First-principles data

Task: estimate the r2SCAN+rVV10 result for one Xe atom in non-crystalline SiO2 of normal mass density from a bond-switching simulation (at one cell's bottleneck, in a ring of 7 Si and 7 O atoms, centred 2.25 Å from the nearest atom of the undisturbed glass, closest contact Xe to O 2.77 Å, at the transition state) (remark: the glass is a bond-switching model).
Answer: Bader atomic charge Q(Xe) 0.06 e, maximum displacement d_max of any glass atom 0.66 Å and deformation energy of the glass 1.07 eV

Q: What does r2SCAN on r2SCAN+rVV10 geometries give for a Xe atom (no bond to the surface) of reacted XeF2 (split into Xe (with no bond to the surface) and 2 × F (on Ta)) on bare Ta(110) (coverage 0.81 per nm²) (remark: other products may be lower)?
A: The initial-state Bader charge of Xe (no core hole) is -0.01 e, the final-state Bader charge of Xe, including the core-hole charge is 0.81 e and the Bader electrons gained by the adsorbate upon core-hole creation (overestimates the charge transfer) is 0.22.